First-principles data

Within r2SCAN, NbFe<sub>4</sub>Pt [F-43m] is found to have a density of electronic states at ε<sub>F</sub> of 0.35 per eV per atom.
Mg<sub>8</sub>Sb [I4/mmm] was studied in r2SCAN, where its density of electronic states at ε<sub>F</sub> equals 0.40 per eV per atom.
Within r2SCAN, Y<sub>4</sub>Ir<sub>7</sub>Ge<sub>6</sub> [Im-3m] is found to have a density of electronic states at ε<sub>F</sub> of 0.30 per eV per atom.
Ce<sub>2</sub>Ir<sub>7</sub> [R-3m] was studied in r2SCAN, where its density of electronic states at ε<sub>F</sub> equals 0.90 per eV per atom.
BaAu5In2 [Immm] was studied in r2SCAN, where its density of electronic states at ε<sub>F</sub> equals 0.35 per eV per atom.
Within r2SCAN, La<sub>2</sub>Mg<sub>3</sub>Pd<sub>2</sub> [C2/m] is found to have a density of electronic states at ε<sub>F</sub> of 0.60 per eV per atom.
Within r2SCAN, SrAg<sub>3</sub>Ga<sub>2</sub> [C2/m] is found to have a density of electronic states at ε<sub>F</sub> of 0.42 per eV per atom.
Within r2SCAN, FeSiP6 [C2/m] is found to have a density of electronic states at ε<sub>F</sub> of 0.023 per eV per atom.
Sn<sub>4</sub>SbTe<sub>3</sub> [I4/mmm] was studied in r²SCAN+rVV10, where its density of electronic states at ε<sub>F</sub> equals 0.41 per eV per atom.
VGe<sub>2</sub> [P6<sub>2</sub>22] was studied in r2SCAN, where its density of electronic states at ε<sub>F</sub> equals 0.38 per eV per atom.
YSc<sub>2</sub>GaC [P4/mmm] was studied in r2SCAN, where its density of electronic states at ε<sub>F</sub> equals 0.099 per eV per atom.
Ti<sub>5</sub>Ir<sub>4</sub>Pd [P4/mmm] was studied in r2SCAN, where its density of electronic states at ε<sub>F</sub> equals 0.84 per eV per atom.
Ta<sub>2</sub>Pd<sub>8</sub>Al [Immm] was studied in r2SCAN, where its density of electronic states at ε<sub>F</sub> equals 0.36 per eV per atom.
Within r2SCAN, BaAu<sub>2</sub>Zn<sub>6</sub> [P4/mmm] is found to have a density of electronic states at ε<sub>F</sub> of 0.32 per eV per atom.
La<sub>3</sub>Ni<sub>7</sub>Ag<sub>2</sub> [R-3m] was studied in r2SCAN, where its density of electronic states at ε<sub>F</sub> equals 0.60 per eV per atom.
PrNiGa [Pnma] was studied in r2SCAN, where its density of electronic states at ε<sub>F</sub> equals 0.64 per eV per atom.
CuPdSe<sub>4</sub> [C2/m] was studied in r2SCAN, where its density of electronic states at ε<sub>F</sub> equals 0.37 per eV per atom.
Sr<sub>2</sub>Pt<sub>3</sub>Al<sub>9</sub> [C2/c] was studied in r2SCAN, where its density of electronic states at ε<sub>F</sub> equals 0.17 per eV per atom.
Within r2SCAN, Ti<sub>2</sub>RhSi<sub>2</sub> [P4/mbm] is found to have a density of electronic states at ε<sub>F</sub> of 0.52 per eV per atom.
Within r2SCAN, tetragonal B₂CCo₂Tm [I4/mmm] is found to have a density of electronic states at ε<sub>F</sub> of 0.44 per eV per atom.
Within r2SCAN, Mg<sub>4</sub>Au<sub>5</sub>Sn [P4/mmm] is found to have a density of electronic states at ε<sub>F</sub> of 0.27 per eV per atom.
Within r2SCAN, Ca<sub>2</sub>Pt<sub>12</sub>Ge<sub>7</sub> [P-3] is found to have a density of electronic states at ε<sub>F</sub> of 0.40 per eV per atom.
Sr<sub>3</sub>Ag<sub>4</sub>Zn<sub>2</sub> [C2/m] was studied in r2SCAN, where its density of electronic states at ε<sub>F</sub> equals 0.51 per eV per atom.
LiTa<sub>4</sub>O<sub>8</sub> [Cm] was studied in r2SCAN, where its density of electronic states at ε<sub>F</sub> equals 0.13 per eV per atom.